With HSE, we obtain for a (101)-oriented Pb2KBr5 surface (space group I4/mcm, No. 140) (top layer half a plane of Br, then Br and Pb, from the bulk band edges) an electron affinity (EA) of 3.3 eV. Calculations on a (010)-oriented Zn2MgSe3 surface (space group Cc, No. 9) (top layer MgZnSe2, then Zn2Se2, from the bulk band edges) with HSE yield an electron affinity (EA) of 3.6 eV. Calculations on the (20-1) surface of Cu2Al2TeS3 (space group C2) (ending in Cu over S, from the bulk band edges) with HSE yield an electron affinity (EA) of 3.6 eV. With r2SCAN+rVV10, we obtain for a (110)-oriented InAgTeSe surface (space group Cc, No. 9) (top layer Se, then In, Se and In, from the bulk band edges) an electron affinity (EA) of 5.1 eV. Calculations on a (11-20)-oriented BaBAsO5 surface (space group P3121, No. 152) (top layer half a plane of O, then BaAs (out of BaBAs), 2 O and 2 B, from the bulk band edges) with HSE yield an electron affinity (EA) of 2.2 eV. With HSE, we obtain for the (110) surface of MgZr2O5 (space group Cmcm) (ending in 2 O over O, from the bulk band edges) an electron affinity (EA) of 1.8 eV. Calculations on the (10-12) surface of ZnNiPdF6 (space group P-31c) (ending in 2 F over 2 F and ZnNi, from the bulk band edges) with HSE yield an electron affinity (EA) of 4.7 eV. With HSE, we obtain for the (10-11) surface of Rb4CaBr6 (space group R-3c) (ending in Rb over Br, from the bulk band edges) an electron affinity (EA) of 1.2 eV. With HSE, we obtain for a (010)-oriented Zr6O11 surface (space group Pmm2, No. 25) (top layer Zr3O6, then Zr3O5, from the bulk band edges) an electron affinity (EA) of 1.8 eV. Calculations on the (110) surface of Pr2TiO5 (space group Pnma) (ending in half a plane of O over Pr, Pr, Ti, 3 O, 3 O, Ti, Pr, Pr, 4 O and Pr, from the bulk band edges) with HSE (remark: 4f levels left out) yield an electron affinity (EA) of 1.4 eV. Calculations on a (211)-oriented SnZr3O8 surface (space group P-43m, No. 215) (top layer O (out of ZrSnO2), then O, half a plane of O and 2 Zr, from the bulk band edges) with r²SCAN yield an electron affinity (EA) of 3.3 eV. Calculations on a (0001)-oriented Cu2CaSrAs2 surface (space group P-3m1, No. 164) (top layer half a plane of Ca, then CuAs, from the bulk band edges) with r²SCAN (remark: The ionisation energy lies outside the usual range, so it may be wrong) yield an electron affinity (EA) of 1.3 eV. With r2SCAN+rVV10, we obtain for a (110)-oriented antifluorite disodium telluride surface (top layer half a plane of Na2Te, then Na2Te, from the bulk band edges) an electron affinity (EA) of 2.2 eV. Calculations on a (311)-oriented Nb4AlTe4Se4 surface (space group F-43m, No. 216) (top layer TeSe (out of TeSe2), then Al, from the bulk band edges) with r2SCAN+rVV10 yield an electron affinity (EA) of 4.8 eV. With HSE, we obtain for a (110)-oriented AlGaCu2S4 surface (space group I-4, No. 82) (top layer CuGaS2, then CuAlS2, from the bulk band edges) an electron affinity (EA) of 3.5 eV. With r2SCAN+rVV10, we obtain for the (20-1) surface of Ag2In2TeS3 (space group C2) (ending in S over In, from the bulk band edges) an electron affinity (EA) of 5.0 eV.